Relaxed structures from a DFT study of these cases:
- a Si vacancy with added 3 H near the interface of amorphous SiO2 on amorphous InGaZnO4
- a Si vacancy near the interface of amorphous SiO2 on amorphous InGaZnO4

They can include metastable forms and reference structures, such as a clean host or a free molecule. Learned potentials proposed many of the starting structures, and made any amorphous part.

A periodic cell (Ga20H3In20O150Si34Zn20, net moment 1 μB), relaxed in HSE06:
247
Lattice="11 0 0 0 11 0 0 0 26.3236" pbc="T T T"
O 4.753 10.315 0.011
Si 9.291 10.067 0.074
O 7.6 9.954 0.165
O 9.732 0.543 0.363
O 6.708 1.89 0.398
O 4.636 3.745 0.547
O 1.557 7.489 0.516
Zn 8.84 2.15 0.585
Zn 0.423 5.806 0.591
Ga 6.269 0.153 0.717
O 2.165 2.488 0.726
O 2.134 10.439 0.814
In 5.388 5.788 0.892
O 9.514 6.051 0.98
O 6.633 7.451 1.106
O 9.984 9.048 1.154
In 8.604 7.607 1.859
Ga 0.961 8.725 1.91
Zn 3.011 3.867 1.976
In 1.929 0.998 2.208
O 9.075 3.212 2.176
O 1.066 4.726 2.175
O 6.068 10.778 2.481
O 4.351 5.399 2.668
Zn 4.643 9.383 2.746
O 2.752 8.465 2.842
Ga 10.715 3.594 2.858
O 0.009 7.48 3.068
O 0.778 10.25 3.123
O 6.025 2.83 3.189
O 0.461 1.992 3.313
O 3.534 10.942 3.353
O 3.154 2.538 3.451
Zn 7.889 2.48 3.475
Zn 3.703 6.989 3.748
O 8.185 8.546 3.651
Ga 5.59 4.506 3.789
O 7.055 5.607 3.925
Zn 0.835 5.901 3.891
Zn 7.439 10.3 3.859
In 5.065 1.201 4.024
O 8.584 0.831 4.244
Ga 2.265 9.847 4.165
O 5.175 8.21 4.274
O 10.399 4.514 4.49
In 10.665 0.619 4.67
In 9.986 8.161 4.75
O 2.456 6.124 4.924
Zn 6.876 7.392 4.862
Ga 2.613 2.202 5.188
O 6.192 10.892 5.274
O 1.778 0.57 5.412
In 8.453 4.932 5.369
O 4.813 4.58 5.457
O 7.334 3.159 5.591
O 2.705 9.018 5.711
O 10.629 9.817 5.69
O 8.643 6.945 5.82
O 4.309 1.881 5.93
Zn 5.084 9.319 5.988
O 0.233 7.015 6.079
O 10.112 1.877 6.305
O 1.92 3.557 6.28
Zn 10.915 3.657 6.327
Ga 3.204 4.991 6.279
In 7.935 1.252 6.372
Ga 1.927 7.54 6.51
Ga 5.692 3.523 6.751
O 6.29 7.965 6.943
O 9.491 4.771 7.265
In 2.105 10.5 7.26
O 3.054 6.402 7.428
O 8.276 10.495 7.375
Ga 10.052 6.616 7.481
Zn 10.131 9.801 7.573
O 4.315 10.182 7.593
Ga 4.599 0.998 7.705
O 6.205 1.879 7.669
O 6.639 4.893 7.705
O 4.043 3.91 7.889
Ga 7.586 8.875 7.868
O 2.829 1.275 8.24
O 1.621 8.631 8.16
Zn 10.403 1.644 8.306
O 9.264 8.117 8.253
O 0.395 0 8.386
Ga 2.429 3.046 8.412
Zn 5.761 6.657 8.365
O 8.531 2.195 8.548
Ga 8.013 4.01 8.627
O 0.592 3.246 8.71
O 0.436 6.159 8.734
In 2.348 6.982 9.377
O 4.384 7.703 9.458
Ga 6.918 1.492 9.585
Ga 10.858 4.686 9.633
O 6.911 9.211 9.561
O 5.129 0.743 9.728
Zn 4.874 4.078 9.815
In 4.815 9.665 9.774
O 9.024 4.97 9.864
Zn 0.948 9.667 9.945
O 6.687 3.345 10.009
O 3.139 3.072 10.218
O 6.415 6.329 10.341
O 3.627 5.593 10.538
O 2.846 10.173 10.721
O 10.289 10.387 10.692
In 3.091 1.176 10.917
In 8.438 9.515 10.907
O 7.758 0.708 11.07
Ga 8.071 6.029 11.065
O 1.447 8.027 11.068
Ga 4.859 6.837 11.233
O 0.67 4.976 11.257
O 9.686 2.647 11.45
Zn 2.531 4.329 11.556
O 9.137 7.428 11.566
Ga 10.43 0.964 11.666
O 1.18 1.571 11.88
In 7.67 2.943 12.001
O 4.769 8.612 11.968
In 0.27 6.879 12.337
O 5.694 2.592 12.43
O 7.651 4.982 12.52
Zn 10.854 3.741 12.584
In 2.695 9.01 12.683
O 7.558 9.325 12.825
O 3.576 1.158 12.976
O 4.712 5.986 13.063
O 9.881 0.022 13.239
Zn 7.847 0.283 13.231
O 2.598 4.333 13.431
O 2.289 6.993 13.405
O 5.903 0.144 13.492
Si 5.081 1.563 13.481
Ga 5.697 9.28 13.485
O 10.509 5.409 13.593
Zn 8.641 7.941 13.603
O 10.553 8.422 13.643
O 1.345 10.328 13.779
O 8.217 2.07 13.945
Si 3.25 5.743 13.863
In 1.752 1.53 13.975
O 10.884 2.557 14.129
In 6.543 5.692 14.127
Si 10.79 9.95 14.076
O 6.289 7.81 14.509
O 3.975 9.366 14.451
O 8.48 6.487 14.833
Si 9.456 2.506 14.903
O 4.947 2.175 14.956
Si 9.715 5.461 15
H 5.541 2.9 15.214
O 9.099 4.014 15.374
O 3.607 5.721 15.461
H 6.412 7.84 15.475
O 10.254 10.078 15.608
O 6.397 4.437 15.723
O 2.068 1.846 15.915
Si 4.02 9.669 16.055
O 9.631 1.564 16.2
O 10.732 5.878 16.168
O 5.343 10.564 16.272
O 7.83 10.753 16.547
Si 9.421 0.024 16.624
O 2.716 10.411 16.629
H 6.648 5.995 16.913
O 4.278 8.351 16.935
Si 3.455 5.11 16.963
O 4.276 3.736 17.065
O 6.488 6.938 17.075
Si 2.427 0.935 17.159
Si 6.439 0.193 17.256
O 6.228 1.792 17.401
O 1.899 4.921 17.359
Si 0.418 5.543 17.568
Si 4.876 2.527 17.944
Si 5.132 7.365 17.874
O 3.725 1.407 18.023
O 4.168 6.084 18.058
O 9.92 10.745 18.126
O 1.236 0.932 18.245
O 0.532 6.983 18.293
O 10.506 4.544 18.466
O 6.368 10.558 18.743
Si 10.872 0.692 19.031
O 5.646 8.078 19.245
O 10.029 2.053 19.264
O 5.291 3.114 19.397
O 2.545 8.111 19.604
Si 10.282 3.566 19.732
Si 1.114 7.363 19.728
Si 5.787 9.583 19.873
O 4.275 9.953 20.33
O 0.197 0.002 20.445
O 3.064 3.968 20.456
O 0.117 8.367 20.507
O 1.327 6.016 20.576
O 0.595 3.519 20.66
Si 4.65 3.844 20.666
O 9.06 4.084 20.681
O 5.189 5.363 20.847
Si 3.269 8.822 20.87
Si 1.721 4.555 21.1
O 6.656 9.714 21.223
Si 0.548 9.707 21.322
O 4.003 7.66 21.743
O 2.118 9.579 21.71
O 4.953 3.002 22.007
Si 4.957 6.398 22.064
Si 8.79 3.935 22.268
O 6.427 6.926 22.419
O 7.525 2.982 22.532
O 1.861 4.694 22.697
O 10.774 9.797 22.712
Si 6.7 10.326 22.74
O 6.03 0.797 22.824
O 8.853 8.005 22.814
Si 6.084 2.392 22.977
O 10.132 3.415 22.999
O 8.49 5.379 22.994
O 8.28 10.566 23.051
Si 7.811 6.849 23.201
O 4.313 5.548 23.309
Si 9.377 9.441 23.386
O 6.05 9.34 23.817
Si 2.87 5.051 23.891
O 5.752 2.838 24.502
Si 10.544 3.449 24.57
O 2.331 6.348 24.715
O 0.71 2.365 24.835
O 2.935 3.696 24.789
O 7.552 6.901 24.809
O 9.632 9.382 24.969
O 2.956 0.918 25.104
O 2.822 9.084 25.069
O 10.869 4.94 25.162
O 9.115 3.185 25.323
Si 2.222 2.363 25.431
In 8.684 5.27 25.632
In 6.169 8.446 25.615
Si 2.741 7.574 25.694
Si 3.15 10.478 25.879
Si 5.933 3.196 26.068
O 4.295 7.265 26.156
O 6.852 4.542 26.275

A periodic cell (Ga20H3In20O150Si34Zn20, charge -1), relaxed in HSE06:
247
Lattice="11 0 0 0 11 0 0 0 26.3236" pbc="T T T"
O 4.397 7.309 0.023
Si 9.397 10.133 0.016
O 7.719 10.024 0.156
O 9.865 0.607 0.264
O 6.769 1.909 0.446
Zn 0.52 5.802 0.519
Zn 8.875 2.142 0.591
O 4.711 3.79 0.641
O 1.615 7.503 0.581
Ga 6.333 0.162 0.732
O 2.185 2.513 0.697
O 9.638 6.088 0.913
O 2.314 10.507 0.877
O 6.814 7.505 1.054
O 10.133 9.123 1.084
In 5.598 5.802 1.209
In 8.79 7.665 1.777
Zn 2.878 3.922 1.947
Ga 0.927 8.73 1.974
O 8.995 3.293 2.107
In 1.927 1.056 2.225
O 0.975 4.752 2.165
O 6.004 10.722 2.464
O 4.014 5.398 2.659
Ga 10.615 3.631 2.845
Zn 4.535 9.395 2.756
O 2.658 8.504 2.903
O 10.885 7.549 3.134
O 0.734 10.3 3.141
O 0.349 2 3.212
O 5.848 2.746 3.153
O 6.616 5.555 3.172
Zn 7.774 2.665 3.424
O 3.018 2.568 3.451
O 8.147 8.613 3.466
O 3.508 10.954 3.465
Ga 5.276 4.395 3.692
Zn 3.528 6.975 3.773
Zn 7.493 10.36 3.755
Zn 0.706 5.918 3.866
O 8.521 0.947 4.122
In 5.094 1.114 4.104
Zn 6.751 7.251 4.179
Ga 2.191 9.907 4.228
O 5.06 8.185 4.27
O 10.305 4.553 4.465
In 10.584 0.642 4.595
In 9.748 8.141 4.838
O 2.28 6.151 5.001
Ga 2.558 2.178 5.195
O 6.318 10.839 5.292
O 7.301 3.155 5.372
O 4.757 4.644 5.443
O 8.224 6.828 5.364
O 1.663 0.57 5.45
In 8.326 4.881 5.689
O 9.96 9.97 5.691
O 2.401 9.022 5.759
O 4.269 1.9 5.905
Zn 5.258 9.24 6.022
O 10.077 1.923 6.234
Zn 10.912 3.72 6.202
O 0.029 7.153 6.204
In 7.939 1.221 6.277
O 1.873 3.539 6.275
Ga 3.126 4.976 6.321
Ga 1.795 7.506 6.534
Ga 5.579 3.449 6.687
O 6.302 8.008 7.149
O 9.675 4.878 7.274
O 4.236 10.165 7.418
In 2.103 10.5 7.35
O 6.23 1.866 7.48
O 6.804 4.729 7.472
O 2.872 6.363 7.481
Zn 9.97 9.912 7.637
Ga 4.664 0.916 7.752
Ga 10.151 6.631 7.755
O 4.033 3.952 7.88
O 7.972 10.691 7.909
Zn 10.495 1.752 8.226
Zn 5.806 6.481 8.199
O 9.2 8.157 8.153
Ga 7.486 8.887 8.201
O 2.893 1.295 8.306
O 1.551 8.634 8.283
O 0.325 0.023 8.383
O 8.617 2.199 8.449
Ga 2.501 3.068 8.531
Ga 7.836 3.861 8.792
O 0.656 3.258 8.867
O 0.403 6.166 9.018
Ga 7.236 1.04 9.298
O 4.411 7.687 9.371
O 5.384 0.524 9.518
In 2.329 7.023 9.463
Ga 10.765 4.619 9.784
O 8.917 4.937 9.845
O 6.208 5.659 9.95
O 6.894 8.911 9.938
In 4.797 9.618 9.947
O 6.697 2.916 9.974
Zn 0.911 9.621 10.023
Zn 4.992 3.963 10.2
O 3.113 3.105 10.364
O 3.431 5.725 10.744
O 2.827 10.258 10.68
O 10.324 10.251 10.901
O 7.897 0.486 10.969
Ga 4.929 6.809 10.975
In 2.848 1.207 11.088
Ga 7.833 5.959 11.107
O 1.4 7.998 11.208
In 8.412 9.403 11.314
O 9.618 2.525 11.492
O 0.388 4.941 11.511
O 9.062 7.327 11.476
Zn 2.33 4.451 11.652
Ga 10.364 0.875 11.802
In 7.574 2.483 11.871
O 4.541 8.546 11.944
O 1.084 1.552 12.104
O 6.407 6.848 12.108
O 5.262 3.677 12.204
In 0 6.949 12.383
O 7.878 4.564 12.461
Zn 10.032 4.014 12.69
In 2.636 8.792 12.816
O 6.092 1.319 12.929
O 3.552 1.748 13.082
Si 4.993 2.447 13.228
O 7.314 9.376 13.283
O 9.782 0.041 13.403
Ga 5.748 8.239 13.419
O 4.326 6.157 13.522
O 2.362 4.322 13.605
In 6.175 5.217 13.563
O 1.875 6.95 13.714
O 10.182 8.44 13.72
O 1.29 10.067 13.721
Zn 7.565 0.231 13.807
O 10.027 5.687 13.858
In 1.668 2.295 14.003
Si 10.743 9.914 14.105
O 10.687 2.905 14.247
Si 2.904 5.77 14.165
O 8.159 2.03 14.253
Zn 8.461 7.798 14.256
O 4.269 9.04 14.47
O 5.328 3.345 14.597
O 6.71 7.041 14.608
Si 9.363 2.598 15.138
Si 9.851 5.406 15.426
H 4.96 3.314 15.499
O 8.937 4.09 15.705
O 10.415 10.101 15.704
O 3.195 5.649 15.771
O 2.286 1.898 15.863
O 9.114 6.747 16.029
Si 4.271 9.604 15.989
H 6.618 6.936 16.054
O 5.509 10.663 16.088
O 0.273 5.236 16.177
O 9.784 1.612 16.36
O 2.935 10.383 16.454
O 7.964 10.787 16.511
Si 9.565 0.042 16.681
H 8.378 6.685 16.674
Si 2.559 0.866 17.03
O 4.579 8.432 17.049
O 4.505 3.726 17.065
O 6.714 6.854 17.075
Si 6.55 0.182 17.202
Si 3.556 5.061 17.209
O 6.321 1.784 17.383
Si 0.659 5.283 17.729
O 2.155 4.687 17.931
Si 5.415 7.339 17.891
O 3.812 1.365 17.965
Si 4.976 2.465 17.997
O 1.321 0.78 18.06
O 4.397 6.093 18.121
O 0.622 6.829 18.228
O 9.973 10.694 18.201
O 10.584 4.445 18.587
O 6.411 10.5 18.654
Si 0.046 0.601 19.008
O 10.241 1.956 19.333
O 5.932 7.998 19.292
O 5.309 2.993 19.474
O 2.609 8.013 19.524
Si 1.166 7.294 19.665
Si 10.391 3.459 19.847
Si 5.905 9.535 19.846
O 4.357 9.819 20.233
O 0.181 8.339 20.404
O 0.496 10.94 20.394
O 3.153 3.991 20.57
O 1.345 5.989 20.583
O 9.095 3.923 20.704
O 0.69 3.491 20.792
Si 4.723 3.757 20.762
Si 3.366 8.684 20.792
O 5.383 5.225 20.906
Si 1.793 4.573 21.186
O 6.727 9.795 21.197
Si 0.684 9.618 21.279
O 4.11 7.521 21.635
O 2.234 9.395 21.693
O 4.975 2.889 22.086
Si 5.094 6.319 22.062
Si 8.826 3.886 22.299
O 6.536 6.924 22.386
O 7.54 2.979 22.604
O 10.874 9.762 22.64
O 1.937 4.803 22.765
O 8.958 7.995 22.774
Si 6.805 10.313 22.751
O 6.114 0.761 22.944
O 8.582 5.373 22.924
O 10.173 3.364 23.006
O 8.395 10.565 22.985
Si 6.126 2.357 23.085
Si 7.917 6.839 23.18
O 4.427 5.531 23.328
Si 9.479 9.431 23.339
O 6.208 9.263 23.79
Si 2.987 5.071 23.955
O 5.783 2.834 24.584
Si 10.616 3.439 24.568
O 0.793 2.359 24.782
O 3.035 3.678 24.782
O 2.498 6.341 24.835
O 7.666 6.885 24.777
O 9.724 9.411 24.92
O 3.023 0.918 25.087
O 10.96 4.933 25.117
O 2.904 9.077 25.14
O 9.19 3.192 25.329
Si 2.29 2.359 25.413
In 6.236 8.43 25.63
In 8.734 5.252 25.654
Si 2.864 7.584 25.828
Si 3.256 10.5 25.894
Si 5.978 3.235 26.149
O 4.879 10.34 26.239
O 6.912 4.568 26.298

A periodic cell (Ga20H3In20O150Si34Zn20, charge -1), relaxed in HSE06:
247
Lattice="11 0 0 0 11 0 0 0 26.3236" pbc="T T T"
Si 9.278 10.048 0.086
O 7.592 9.947 0.199
O 9.733 0.532 0.294
O 6.716 1.881 0.347
O 4.653 3.739 0.5
O 1.556 7.501 0.503
Zn 8.849 2.14 0.553
Zn 0.429 5.812 0.586
Ga 6.259 0.158 0.709
O 2.187 2.506 0.711
O 2.168 10.471 0.794
In 5.388 5.77 0.871
O 9.52 6.056 0.956
O 6.644 7.421 1.076
O 9.98 9.057 1.182
In 8.6 7.593 1.852
Ga 0.951 8.707 1.928
Zn 2.983 3.883 1.988
O 9.057 3.209 2.14
In 1.929 1.005 2.194
O 1.047 4.725 2.165
O 6.035 10.782 2.468
O 4.328 5.391 2.641
Ga 10.693 3.591 2.838
O 2.738 8.468 2.837
Zn 4.614 9.389 2.761
O 10.991 7.461 3.061
O 0.771 10.251 3.095
O 5.995 2.829 3.154
O 0.43 1.98 3.27
O 3.112 2.538 3.442
O 3.515 10.945 3.361
Zn 7.866 2.507 3.459
O 8.161 8.561 3.613
Zn 3.675 6.987 3.741
Ga 5.576 4.505 3.769
Zn 7.428 10.314 3.837
O 7.042 5.604 3.872
Zn 0.8 5.885 3.918
In 5.05 1.205 4.018
O 8.566 0.85 4.214
Ga 2.233 9.868 4.179
O 5.157 8.2 4.272
O 10.377 4.495 4.473
In 10.642 0.63 4.655
In 9.95 8.15 4.733
Zn 6.857 7.392 4.83
O 2.443 6.1 4.905
Ga 2.577 2.19 5.186
O 6.189 10.896 5.254
O 1.742 0.555 5.408
O 4.806 4.595 5.439
In 8.441 4.945 5.352
O 7.326 3.18 5.538
O 10.576 9.819 5.643
O 2.657 8.998 5.695
O 8.586 6.954 5.764
O 4.276 1.881 5.892
O 0.196 6.976 6.04
Zn 5.093 9.31 5.988
O 10.089 1.874 6.299
O 1.893 3.561 6.267
Ga 3.193 4.992 6.279
In 7.924 1.27 6.351
Zn 10.886 3.656 6.357
Ga 1.883 7.526 6.498
Ga 5.691 3.561 6.739
O 6.292 7.987 6.974
O 9.473 4.796 7.249
In 2.089 10.473 7.298
O 3.016 6.402 7.42
O 8.251 10.523 7.388
Ga 10.068 6.609 7.5
Zn 10.106 9.801 7.524
O 4.279 10.183 7.531
O 6.186 1.915 7.59
Ga 4.576 0.999 7.655
O 6.634 4.914 7.703
O 4.022 3.921 7.863
Ga 7.582 8.896 7.907
O 1.531 8.594 8.102
O 2.79 1.3 8.171
O 9.264 8.118 8.204
Zn 10.357 1.637 8.332
Ga 2.398 3.064 8.387
Zn 5.797 6.673 8.406
O 0.337 10.989 8.379
O 8.497 2.235 8.521
O 0.557 3.247 8.699
Ga 7.979 4.036 8.666
O 0.441 6.15 8.736
In 2.352 7.027 9.386
Ga 6.858 1.539 9.504
O 4.404 7.7 9.452
O 5.106 0.755 9.58
O 6.921 9.237 9.602
Ga 10.861 4.691 9.657
Zn 4.83 4.096 9.805
In 4.805 9.679 9.779
O 9.027 4.955 9.879
Zn 0.839 9.647 9.936
O 6.623 3.356 10.023
O 3.098 3.061 10.196
O 6.451 6.329 10.379
O 2.745 10.143 10.359
O 3.629 5.594 10.537
In 3.031 1.117 10.785
O 10.289 10.471 10.806
O 7.628 0.788 11.002
In 8.359 9.765 10.987
Ga 8.088 5.965 11.147
O 1.439 8.06 11.062
Ga 4.879 6.83 11.249
O 0.672 4.967 11.269
O 9.697 2.582 11.564
Zn 2.534 4.314 11.569
O 9.166 7.348 11.656
Ga 10.56 0.982 11.87
O 4.816 8.617 11.954
O 1.333 1.56 12.057
In 7.59 2.749 12.079
O 3.986 0.237 12.374
In 0.332 6.906 12.383
O 7.629 4.829 12.535
O 5.617 2.396 12.612
Zn 10.851 3.755 12.621
In 2.786 9.196 12.645
O 7.613 9.399 12.895
O 4.751 5.975 13.05
O 9.917 0.021 13.394
Si 4.891 1.189 13.38
O 2.58 4.413 13.435
O 2.36 7.08 13.356
Ga 5.717 9.251 13.528
O 10.596 5.407 13.639
Zn 8.681 7.925 13.566
O 10.601 8.429 13.717
Zn 7.924 0.196 13.797
Si 3.273 5.809 13.843
O 6.005 0.082 13.898
O 1.4 10.356 13.853
O 8.273 2.082 14.07
In 6.564 5.617 14.136
In 1.873 1.6 14.233
O 10.948 2.56 14.175
Si 10.868 9.938 14.183
O 3.874 1.671 14.512
O 6.345 7.762 14.474
O 4.003 9.289 14.504
O 8.529 6.471 14.801
Si 9.547 2.521 14.982
Si 9.776 5.49 15.024
O 3.622 5.785 15.441
H 6.468 7.798 15.447
O 9.204 4.032 15.467
O 10.325 10.067 15.721
O 6.459 4.769 15.948
H 7.239 4.216 16.054
Si 3.994 9.608 16.096
O 10.77 5.96 16.192
O 9.671 1.575 16.282
O 1.626 1.747 16.258
O 5.355 10.412 16.41
O 7.863 10.785 16.514
O 2.707 10.393 16.64
Si 9.467 0.033 16.693
H 6.635 6.139 16.738
O 4.149 3.652 16.942
Si 3.512 5.122 16.918
O 6.539 7.092 17.04
O 4.145 8.28 16.992
Si 6.456 0.179 17.254
Si 2.343 0.833 17.324
O 6.16 1.775 17.256
O 1.956 5.03 17.379
Si 0.464 5.602 17.579
Si 4.822 2.515 17.846
Si 5.167 7.38 17.849
O 3.705 1.375 18.044
O 4.328 6.002 18.028
O 9.888 10.741 18.214
O 0.524 7.029 18.34
O 10.564 4.562 18.453
O 1.349 0.604 18.59
O 6.47 10.637 18.785
Si 10.864 0.614 19.171
O 5.662 8.128 19.221
O 10.13 2.053 19.255
O 5.297 3.157 19.27
O 2.577 8.175 19.594
Si 10.341 3.575 19.707
Si 1.173 7.386 19.747
Si 5.844 9.618 19.861
O 4.338 10.007 20.335
O 3.102 3.897 20.467
O 1.468 6.023 20.54
Si 4.699 3.839 20.588
O 9.101 4.072 20.65
O 0.181 8.337 20.594
O 10.972 10.963 20.644
O 0.63 3.55 20.661
O 5.175 5.378 20.799
Si 3.309 8.887 20.852
Si 1.783 4.554 21.085
O 6.715 9.704 21.216
Si 0.561 9.684 21.418
O 4.023 7.7 21.722
O 2.16 9.666 21.684
O 5.075 2.986 21.907
Si 4.959 6.415 22.018
Si 8.841 3.928 22.238
O 6.441 6.919 22.366
O 7.612 2.937 22.516
O 1.883 4.71 22.684
Si 6.779 10.314 22.728
O 6.103 0.783 22.825
O 8.87 7.972 22.797
Si 6.153 2.382 22.935
O 10.878 9.662 22.863
O 10.187 3.44 22.98
O 8.495 5.362 22.954
O 8.368 10.539 23.028
Si 7.81 6.828 23.169
O 4.327 5.567 23.273
Si 9.411 9.378 23.418
O 6.132 9.327 23.806
Si 2.892 5.072 23.873
O 5.786 2.861 24.445
Si 10.576 3.464 24.555
O 2.349 6.365 24.699
O 0.74 2.381 24.822
O 2.961 3.716 24.769
O 7.539 6.87 24.773
O 9.568 9.287 25.009
O 2.985 0.94 25.079
O 2.827 9.098 25.053
O 10.889 4.955 25.15
O 9.144 3.189 25.298
Si 2.253 2.383 25.418
In 8.695 5.269 25.611
In 6.185 8.44 25.608
Si 2.747 7.59 25.686
Si 3.168 10.497 25.854
Si 5.951 3.195 26.022
O 4.298 7.275 26.152
O 6.873 4.533 26.254
O 4.773 10.319 26.284

A periodic cell (Ga20H3In20O150Si34Zn20, charge +4, net moment 1 μB), relaxed in HSE06:
247
Lattice="11 0 0 0 11 0 0 0 26.3236" pbc="T T T"
Si 9.285 10.119 0.032
O 4.679 10.314 0.121
O 7.593 9.985 0.16
O 9.737 0.558 0.47
O 6.717 1.93 0.46
Zn 8.851 2.171 0.52
Zn 0.421 5.84 0.495
O 1.545 7.505 0.479
O 4.635 3.758 0.58
Ga 6.25 0.182 0.681
O 2.128 2.515 0.734
In 5.372 5.816 0.829
O 2.022 10.42 0.828
O 9.516 6.08 0.962
O 6.592 7.498 1.087
O 10 9.056 1.072
In 8.57 7.647 1.777
Ga 0.89 8.815 1.765
Zn 3.028 3.895 1.92
O 9.131 3.304 2.086
O 1.093 4.803 2.147
In 1.869 1.043 2.188
O 6.022 10.891 2.473
Zn 4.604 9.474 2.592
O 4.341 5.474 2.654
Ga 10.741 3.687 2.811
O 2.751 8.5 2.753
O 0.025 7.621 3.079
O 0.706 10.304 3.182
Zn 7.868 2.573 3.252
O 6.025 2.934 3.257
O 3.457 0 3.364
O 0.49 2.108 3.379
O 3.156 2.6 3.444
O 8.174 8.644 3.566
Zn 0.875 6.025 3.744
Zn 3.719 7.06 3.675
Zn 7.46 10.416 3.733
Ga 5.58 4.623 3.775
O 7.037 5.735 3.876
In 4.988 1.299 3.971
Ga 2.256 9.778 4.047
O 8.564 1.01 4.171
O 5.132 8.352 4.233
O 10.412 4.633 4.452
In 10.622 0.675 4.609
Zn 6.876 7.544 4.735
In 9.965 8.312 4.716
O 2.42 6.275 4.928
Ga 2.49 2.27 5.138
O 6.253 0.04 5.224
In 8.476 5.06 5.246
O 1.57 0.73 5.54
O 4.824 4.717 5.474
O 7.353 3.351 5.689
O 2.545 9.157 5.706
O 9.973 10.072 5.744
O 8.64 7.049 5.794
O 4.175 1.911 5.9
Zn 5.116 9.498 5.878
O 0.209 7.287 6.149
In 7.827 1.287 6.201
O 1.874 3.674 6.238
Ga 3.153 5.04 6.191
Zn 10.898 3.83 6.255
O 10.037 2.039 6.392
Ga 1.963 7.603 6.471
Ga 5.738 3.659 6.742
O 6.25 8.133 6.872
O 9.482 4.94 7.266
In 2.045 10.608 7.269
O 3.16 6.473 7.389
Ga 9.968 6.809 7.44
O 6.18 1.948 7.543
O 4.254 10.293 7.485
Ga 4.525 1.123 7.619
Zn 9.88 10.054 7.668
Zn 5.302 6.677 7.798
O 4.083 3.997 7.906
O 6.534 5.004 7.86
O 7.852 10.809 7.856
Ga 7.434 8.93 8.023
O 1.721 8.728 8.25
Zn 10.648 1.819 8.336
O 8.758 2.365 8.265
O 9.164 8.297 8.253
O 0.324 0.046 8.436
O 2.797 1.37 8.388
Ga 2.546 3.19 8.547
Ga 8.104 4.146 8.493
O 0.718 3.413 8.831
O 0.37 6.331 8.772
Ga 7.021 1.151 9.182
O 4.445 7.72 9.285
In 2.285 7.054 9.396
O 5.156 0.749 9.61
In 4.736 9.723 9.585
Ga 10.876 4.848 9.677
O 6.978 3.067 9.809
Zn 5.236 4.053 9.781
O 6.782 8.984 9.757
O 9.017 4.994 9.921
Zn 0.905 9.601 9.936
O 3.393 3.2 10.312
O 6.17 5.73 10.69
O 2.917 10.185 10.742
O 7.753 0.513 10.796
In 3.152 1.221 10.85
O 3.402 5.936 10.759
O 10.275 10.188 10.792
Ga 4.894 6.983 10.94
Ga 7.925 5.911 11.111
In 8.332 9.463 11.09
O 1.409 8.033 11.214
O 9.807 2.416 11.342
O 0.691 4.963 11.358
Zn 2.675 4.414 11.631
Ga 10.53 0.754 11.706
In 7.792 2.421 11.682
O 8.693 7.421 11.72
O 1.239 1.504 11.911
O 4.805 8.533 11.978
O 5.878 2.83 12.399
Zn 10.91 3.581 12.454
O 7.916 4.692 12.634
In 0.516 6.754 12.607
In 2.724 8.968 12.64
O 3.675 1.373 12.948
H 8.802 4.913 13.028
O 7.456 9.271 13.31
Ga 5.633 9.505 13.348
O 9.853 10.935 13.311
O 5.975 0.332 13.367
Si 5.171 1.759 13.441
O 2.829 4.273 13.495
O 2.506 6.9 13.506
O 10.246 5.398 13.601
Zn 8.61 7.751 13.723
O 10.55 8.324 13.675
O 1.365 10.267 13.745
O 8.223 2.029 13.908
In 1.8 1.515 13.97
Zn 7.876 0.096 14.08
O 10.88 2.646 14.114
O 5.048 5.747 14.094
Si 10.823 9.859 14.1
In 6.558 4.05 14.185
Si 3.291 5.628 14.203
O 4.105 9.313 14.395
O 5.361 2.555 14.828
Si 9.463 2.511 14.872
H 5.349 6.298 14.864
Si 9.633 5.444 15.139
O 8.462 6.535 15.162
O 8.813 3.993 15.271
O 10.321 10.045 15.637
O 3.128 5.702 15.78
O 2.138 1.97 15.857
Si 4.036 9.695 16.018
O 9.706 1.576 16.152
O 10.846 5.478 16.168
O 5.393 10.56 16.181
O 7.863 10.859 16.302
O 6.073 6.906 16.394
H 7.042 6.857 16.364
O 2.72 10.515 16.398
Si 9.485 0.033 16.61
O 4.112 8.409 16.95
Si 2.411 0.98 17.082
O 4.337 3.761 17.134
Si 6.476 0.208 17.184
Si 3.38 5.05 17.241
O 6.223 1.789 17.357
Si 0.388 5.369 17.694
Si 5.125 7.371 17.668
O 1.889 4.754 17.784
O 3.706 1.382 17.967
Si 4.877 2.492 17.978
O 7.449 4.549 18.009
O 1.147 0.902 18.067
O 4.222 6.117 18.12
O 9.839 10.732 18.126
O 0.39 6.88 18.262
O 10.383 4.426 18.515
O 7.566 5.556 18.634
O 6.509 10.526 18.629
O 5.934 8.032 18.909
Si 10.872 0.647 19.014
O 10.002 1.966 19.311
O 5.26 2.968 19.466
O 2.474 7.972 19.494
Si 1.022 7.287 19.689
Si 5.881 9.482 19.703
Si 10.244 3.47 19.813
O 4.313 9.739 20.006
O 3.076 4.01 20.449
O 0.322 10.945 20.367
O 0.088 8.342 20.465
O 1.205 5.948 20.556
O 0.604 3.434 20.666
Si 4.642 3.771 20.714
O 9.016 4.001 20.728
Si 3.293 8.694 20.693
O 5.302 5.242 20.867
Si 1.696 4.519 21.093
O 6.617 9.644 21.121
Si 0.617 9.65 21.273
O 4.072 7.563 21.557
O 2.202 9.486 21.584
Si 5.009 6.334 22.021
O 4.868 2.94 22.072
Si 8.748 3.903 22.316
O 6.454 6.912 22.411
O 7.46 2.994 22.602
Si 6.718 10.291 22.633
O 6.038 0.754 22.745
O 1.85 4.669 22.688
O 10.844 9.778 22.664
O 8.904 7.988 22.815
O 8.309 10.538 22.867
Si 6.039 2.335 22.998
O 10.118 3.379 22.991
O 8.5 5.364 23.037
Si 7.839 6.851 23.195
O 4.309 5.547 23.28
Si 9.416 9.459 23.303
O 6.093 9.345 23.767
Si 2.868 5.049 23.864
O 5.696 2.714 24.547
Si 10.54 3.447 24.55
O 2.32 6.351 24.682
O 0.695 2.361 24.843
O 2.928 3.712 24.803
O 7.572 6.931 24.807
O 9.619 9.523 24.9
O 10.862 4.94 25.139
O 2.795 9.107 25.064
O 2.932 0.923 25.158
O 9.097 3.2 25.29
Si 2.205 2.381 25.429
In 8.68 5.278 25.604
In 6.177 8.446 25.551
Si 2.729 7.58 25.65
Si 3.092 10.476 25.904
Si 5.915 3.196 26.068
O 4.288 7.285 26.108
O 6.819 4.56 26.213
